DFT results

Ag2CuSn (Pm), -1.2% biaxial strain in the (001) plane by PBEsol -> lattice constant a 4.985 Å, length of lattice vector b 4.527 Å, lattice parameter c 5.923 Å, D_calc 9.893 g/cm3, mean nearest-neighbor separation 2.761 Å, d_min(Cu–first shell) 2.695 Å